Simulation summary

Formula & Symmetry & System & Theory & Result \\
\hline
C7H3F2N & No. 11 & external pressure of 1 GPa & PET-OMAD-S+D3(BJ) (machine-learned potential) & lowest optical phonon at the zone centre (negative if imaginary) 35.79 cm⁻¹ \\
CaCoFeGe2 & I-4m2 & - & PBEsol & density of states within about 0.2 eV of the Fermi level 0.685 states/eV per atom; spin polarisation near the Fermi level -20.22 %; largest spin moment on one atom 0.348 μB \\
C5H3I2N & No. 42 & external pressure of 3 GPa & PBEsol+D3(BJ) & hole mass (harmonic mean over directions) 0.659 m_e \\
MoTaS2Se2 & No. 187 & lattice parameters set to MoVS2Se2 values & optB88-vdW & density of states within about 0.2 eV of the Fermi level 0.466 states/eV per atom \\